Formula & Symmetry & Method & Result \\
\hline
WMo2S5Se & P3m1 & rVV10 & stiffness matrix element C13 16.23 GPa; stiffness matrix element C33 52.44 GPa; stiffness matrix element C44 14.87 GPa; ν$_{H}$ 0.239 \\
KGaO2 & I-42d & PBEsol & stiffness matrix element C13 52.61 GPa; stiffness matrix element C33 60.58 GPa; stiffness matrix element C44 38.02 GPa; ν$_{H}$ 0.312; longitudinal sound speed in the polycrystalline material 5.162 km/s; polycrystalline transverse sound velocity 2.699 km/s \\
HgBe$_{2}$S$_{2}$Se & R3m, No. 160 & HISS+SOC & stiffness matrix element C13 46.21 GPa; stiffness matrix element C33 206.8 GPa; stiffness matrix element C44 36.41 GPa; ν$_{H}$ 0.278; longitudinal sound speed in the polycrystalline material 4.898 km/s; polycrystalline transverse sound velocity 2.714 km/s \\
CsNaMg$_{2}$As$_{2}$ & P4mm, No. 99 & HSE06 & stiffness matrix element C13 10.51 GPa; stiffness matrix element C33 24.74 GPa; stiffness matrix element C44 5.01 GPa; ν$_{H}$ 0.264; longitudinal sound speed in the polycrystalline material 3.297 km/s; polycrystalline transverse sound velocity 1.868 km/s \\